Within an optimally tuned hybrid with spin-orbit coupling, Ag2 Ga2 Se3 Te1 (C2) is found to have a calculated band-gap energy of 1.52 eV.